Computed values

formula; symmetry; case; theory; remark; result
sublimation Al2(NEt2)2(tBu)2H2(s) → Al2(NEt2)2(tBu)2H2(g); -; hypothetical molecular crystal isostructural with its gallium counterpart, space group P21/c, 2 formula units per primitive cell; rev-vdW-DF2; "this method missed its lab check on differences between like compounds; this functional's sublimation energies depend on the pseudopotentials"; "static energy of sublimation ΔE_sub, phonons and molecular vibrations excluded 122.5 kJ/mol; sublimation enthalpy at 298 K from the static energy with a −2RT correction 117.5 kJ/mol; energy required to separate the crystal into isolated molecules frozen at their crystal geometry 125.5 kJ/mol; molecular relaxation energy (gas-phase minimum minus isolated molecule at its crystal geometry) -3.0 kJ/mol"
amorphous Ga-Zn oxide (Ga:Zn = 2:1); -; "O atom (bonded to 2 Ga; 1.45 Å from the defect) at interstitial H (charge +1; as a hydroxyl; nearest metals Ga at 2.2 Å, Ga at 2.3 Å, Ga at 2.6 Å, Ga at 2.8 Å and Ga at 3.4 Å)"; LAK on r2SCAN geometries; "such values missed their lab check; a learned potential made the glass"; ¹⁷O quadrupole coupling constant (C_Q) -4.82 MHz
SiH3 on the bare copper (111) surface; -; undissociated, 1.14 molecules/nm²; rev-vdW-DF2; the same calculation in r2SCAN+rVV10 missed its lab check; adsorption energy E_ads (negative = exothermic) -2.22 eV
4H-silicon carbide; -; B replacing Si adjacent to the O interstitial, 4H polytype, charge 0, spin 1/2, on the hexagonal site of Si, about C1 symmetry, nucleus: Si with 4 C at 1.87 to 1.89 Å, 4.52 Å from the atom with the most spin; PBEsol on HSE06 geometries; -; N↑ − N↓ in the atom's Voronoi cell 0.010 electrons
tetragonal CuAl2 (copper dialuminide); I4/mcm; Fe replacing Al; PBEsol + defect scattering theory; not checked against measurements; Δρ_0,avg/c in the dilute limit 10.2 μΩ cm per at.%
bare MgO (100) substrate; -; "F atom (bonded to W, and to Mg of the surface; one of 4 alike) of intact adsorbed WF6, surface concentration Γ = 0.71 nm⁻²"; r2SCAN ΔSCF on r2SCAN+rVV10 geometries; "its lab check passed, but had no case like this; a bond of the surface opens; less sure, as electrons probably drifted into a level that the hole pulls down"; F 1s XPS binding energy referred to the vacuum level of the surface before adsorption and calibrated to a single measured peak 690.50 eV
the reaction CHOH* → COH* + H* on Co/Si-terminated CoSi(100); -; -; rev-vdW-DF2; not checked against measurements; reaction energy relative to isolated adsorbed species, without coadsorbate interactions 0.52 eV
cubic Ta (tantalum); Im-3m; oxygen atoms inserted at random interstitial positions, mean over directions with stationary atoms, 3.0 defects for every 100 sites of the host lattice; PBEsol + Kubo-Greenwood; not checked against measurements; "electrical resistivity in the T → 0 limit 13.7 μΩ·cm; residual resistivity per unit defect concentration 4.6 μΩ cm per % of sites"
RhCp(CO)2 adsorbed on Rh(111) precovered with 3.8 NH per nm²; -; 1.57 nm² cell; rev-vdW-DF2; this method missed its lab check on clean surfaces; E_ads (negative if bound) -2.87 eV
zinc-blende AlAs; F-43m; H on As's site, neutral, H relaxed off the site, like an interstitial beside a vacancy; GGA-PBEsol; -; "interatomic distance from H to each of its 2 nearest Al among the neighbours of H and of its original site 1.84 Å; H–Al stretching force constant for the 2 nearest Al atoms among the neighbors of H and of its initial site 1.6 eV/Å²; H–Al distance (3rd to 4th nearest Al among the neighbors of H and of its initial site) 3.19 Å; H–Al stretching force constant for the 3rd to 4th nearest Al among the neighbors of H and of its initial site 0.1 eV/Å²; interatomic distance from H to each of its 4 nearest As among the neighbours of H and of its original site 3.25 Å; H–As stretching force constant for the 4 nearest As atoms among the neighbors of H and of its initial site 0.7 eV/Å²"
zinc-blende BP; F-43m; Ta on B's site, charge +2, Ta relaxed off the site, no free-carrier scattering, 1e20 defects/cm³; r2SCAN + T-matrix and Boltzmann transport; this method missed its lab check on dopants that give free carriers; "lattice thermal conductivity κ_L at 300 K in the mass-only approximation for defect scattering 123 W/(m·K); lattice thermal conductivity at 300 K with defect scattering from force-constant changes only 200 W/(m·K)"
amorphous multicomponent oxide with In, Ga and Zn cations in a mole ratio of 4:2:3; -; "Zn atom (bonded to 4 O; to 5 O without the defect; 2.83 Å from the defect) at an O vacancy holding one H (charge +1; as H on metal; the missing O was bonded to 1 In, 1 Ga and 2 Zn; nearest metals Ga at 1.7 Å, Zn at 2.1 Å, In at 2.5 Å, Zn at 2.8 Å and Zn at 3.5 Å)"; r²SCAN; "such values missed their lab check; a learned potential made the glass; the sign means little, as η is near 1"; "⁶⁷Zn C_Q 24.3 MHz; electric-field-gradient (EFG) asymmetry η 0.99"
SiMe2(NMe2)2 adsorbed on hydroxylated hexagonal La2O3(0001), with 10.0 OH per nm²; -; undissociated, 0.83 molecules/nm²; r2SCAN+rVV10; "one of several forms of this termination; the surface is metastable, as it has a lower form"; "shortest H···N hydrogen-bond distance (surface O-H donor) 2.03 Å; largest Δd(Si-N) on adsorption 0.031 Å; largest Δd(C-N) on adsorption 0.015 Å"
non-crystalline InGaZnO4; -; "O atom (bonded to 2 In, 1 Ga and 1 Zn; 3.82 Å from the defect) at an O vacancy (charge 0; the missing O was bonded to 2 In, 1 Ga and 1 Zn; nearest metals In at 2.1 Å, Zn at 2.2 Å, In at 2.3 Å, Ga at 2.4 Å and Zn at 3.3 Å)"; r²SCAN; "not checked against measurements; a learned potential made the glass; with the core hole its sign may differ"; "initial-state O 1s binding energy relative to the average for oxygen in the defect-free film 0.68 eV; ΔE_B(O 1s, initial state) with respect to the same site in the defect-free cell 0.07 eV"
p(2×2) asymmetric-dimer structure of clean Si(100); -; SnCl4 adsorbed, 1.18 nm² surface unit cell; transition-state theory on optB88-vdW//r2SCAN+rVV10; "not checked against measurements; a lower, reacted state exists"; "Arrhenius activation energy for molecular desorption (250 °C) 0.62 eV; 150 °C rate constant for desorption as the intact molecule, as log10(k/s⁻¹) 8.2; 250 °C rate constant for desorption as the intact molecule, as log10(k/s⁻¹) 9.6; 350 °C rate constant for desorption as the intact molecule, as log10(k/s⁻¹) 10.6; 450 °C rate constant for desorption as the intact molecule, as log10(k/s⁻¹) 11.2"
the gas-phase dissociative ionization e⁻ + HfMe(NMe2)2 → HfMe(NMe2)⁺ + NMe2 + 2 e⁻; -; -; r2SCAN-D4//ωB97X-D3(BJ); not checked against measurements; 0 K thermochemical threshold energy 9.83 eV
cubic InP (indium phosphide); F-43m; Al_In at the (111) intrinsic stacking fault, charge state 0; r2SCAN (VASP); -; relaxation volume far from the fault -13.6 Å3
the gas-phase dissociation Mo(NtBu)Cl2⁻ → MoCl2⁻ + NtBu; -; -; ωB97M-V//ωB97X-D3(BJ); "not checked against measurements; a ground state's spin is unsure"; fragmentation energy at 0 K 4.02 eV
S–Hf pair (neutral atoms, isolated); -; sign convention: + for a positive Hf end, state: lowest found; scalar-relativistic r2SCAN; -; "dipole moment at a separation of 1.2 Å -1.33 D; dipole moment at a separation of 1.3 Å -0.48 D; dipole moment at a separation of 1.4 Å 0.39 D; dipole moment at a separation of 1.5 Å 1.22 D; dipole moment at a separation of 1.6 Å 1.80 D; dipole moment at a separation of 1.8 Å 2.75 D"
I–W pair (neutral atoms, isolated); -; lowest-lying electronic state obtained; scalar-relativistic r2SCAN; -; "E_HOMO at R = 0.9 Å -3.54 eV; E_HOMO at R = 1 Å -3.77 eV; E_HOMO at R = 1.1 Å -3.74 eV; E_HOMO at R = 1.2 Å -3.70 eV; E_HOMO at R = 1.3 Å -3.96 eV; E_HOMO at R = 1.4 Å -3.88 eV"
0.25 ML O(hcp)/Ru(0001)-(2×2); -; "O atom (bonded to H and C; donating 2 H bonds to O) of intact adsorbed acetylacetone (enol), surface concentration Γ = 0.99 nm⁻²"; PBEsol ΔSCF on r2SCAN+rVV10 geometries; its lab check passed, but had no case like this; O 1s BE (vs. E_F, one-point calibration to experiment) 533.08 eV
C on Si's site near the interface of nitrided SiO2 on the polar faces of 4H-SiC; -; 5.8 Å into the 4H-SiC from interface 1, the Si face, (0001), of 4H-SiC against nitrided SiO2, at a site bonded to 4 C; HISS; "one site in one model; the same calculation in HSE06 missed its lab check"; thermodynamic charge-state transition energy (+1/0) measured from the valence band top of 4H-SiC 0.23 eV
Ga-doped wurtzite Al0.75Sc0.25N with Ga on 8.33% of cation sites; -; (0001) film, -1% biaxial strain, one Al32Sc12Ga4N48 SQS; GGA-PBEsol; the same calculation in r2SCAN+rVV10 missed its lab check; electromechanical coupling factor kt² 11.4 %
gas-phase dissociation Ga(tBu)2⁺ → Ga(tBu) + tBu⁺; -; -; ωB97M-V//ωB97X-D3(BJ); not checked against measurements; fragmentation energy at 0 K 2.01 eV
aqueous cleavage of the Si-O bond of Si(CH(CH3)2)(OH)2-OSiH3 (a cluster model of a low-k film or a silane's monolayer) by HF2⁻; -; microsolvated by 3 extra waters, 1 mol/L etchant, associative route; r2SCAN-D4/SMD//B3LYP-D4; this method missed its lab check; "Gibbs free energy of association of the separated reactants into the reactant complex at 25 °C 7.6 kJ/mol; ΔG‡(TS1) vs. separated reactants (Si–F formation, 25 °C) 54.9 kJ/mol; Gibbs free energy change for forming the intermediate adduct from the separated reactants at 25 °C 44.8 kJ/mol; free-energy change from the separated reactants to the second transition state (Si–O bond scission accompanied by hydrogen transfer) at 25 °C 48.5 kJ/mol; Gibbs energy ΔG of the post-reactive complex relative to the reactants at infinite separation (25 °C) 7.9 kJ/mol"
NH3 on hydroxylated m-HfO2 (-111) with 2.3 on-top OH, 2.3 bridging OH and 2.3 co-adsorbed H2O molecules per nm²; -; undissociated, 0.76 molecules/nm²; RPA@PBEsol//r2SCAN+rVV10; not checked against measurements; adsorption energy E_ads (negative = exothermic) -1.07 eV
hydrogenated amorphous silicon carbonitride (SiCN:H) with 39% H (modelled as Si36N22C28H54); -; reaction Si-C + CH3OH → Si-OCH3 + H-C of one molecule with one Si-C bond, at one 1.87 Å bond picked as typical, with the attacked Si bonded to 1 N and 3 C, and the leaving C to 2 H and 2 Si at angles of 105°, 113° and 117° to the bond, with the molecule beside it, before it reacts; r2SCAN+rVV10; the glass is a bond-switching model; "Bader charge on the attacked Si atom 2.86 e; Bader charge of the leaving carbon -1.43 e; q_Bader(O of the molecule) -1.17 e; AIM charge on the hydrogen atom being transferred 0.61 e"
reaction Al(N(CH3)2)2(EtCp)* → Al(N(CH3)2)(EtCp)* + N(CH3)2* on Al-terminated RuAl(100); -; -; rev-vdW-DF2; -; "transition-state Al–N bond length for the bond being broken 3.19 Å; magnitude of the TS imaginary frequency with the slab atoms held fixed 114 cm-1; total net Bader charge of the adsorbed species in the TS geometry -1.87 e; zero-point energy contribution to the forward activation barrier -0.04 eV"
clean Si(001)-2x1, one subsurface Sb just under the site; -; reaction GeH4(g) → GeH3* + H* (dissociative adsorption) at the two atoms of one dimer (bare Si and bare Si), surface cell area 2.36 nm²; transition-state theory on r2SCAN+rVV10; "this method missed its lab check on barriers; a barrierless path may exist"; "log10 of the rate constant in s⁻¹ from the adsorbed state at 800 °C 10.4; log10 of the rate constant in s⁻¹ from the adsorbed state at 1000 °C 10.7"
c-indium oxide; -; Na replacing In, C2 In site, q = 0, 1×10²⁰ defects/cm³, at 300 K within the relaxation time approximation; r2SCAN + T-matrix and Boltzmann transport; this method missed its lab check; "frequency below which phonons carry 50% of the heat 1.3 THz; phonon mean-free-path threshold below which 50% of heat conduction occurs 160 nm"
CaNi2Si2; I4/mmm; (111) top surface, current in that plane and perpendicular to [1-10], single crystal with fully diffuse surfaces; r2SCAN + a Boltzmann size-effect model; "not checked against measurements; its bulk resistivity comes from a calculation that missed its lab check"; "thin-film resistivity at 295 K and 5 nm thickness 22.2 μΩ·cm; thin-film resistivity at 295 K and 10 nm thickness 17.0 μΩ·cm; thin-film resistivity at 295 K and 20 nm thickness 14.4 μΩ·cm"
sulfur at the coincidence-lattice interface of rhodium (111) with the nitrogen-terminated (0001) face of WC-type TaN; -; 1.00 nm² of interface per solute atom, surface cell ratio 16:13, relative rotation 13.9°, residual TaN strain 1.5% / 1.5%; GGA-PBEsol; "the same calculation in r2SCAN missed its lab check; an idealized interface, with no sites tried inside the TaN; the fracture surfaces are metastable"; ΔW_sep per solute atom (Rice-Wang), solute on the Rh fracture surface, negative for embrittlement -2.22 eV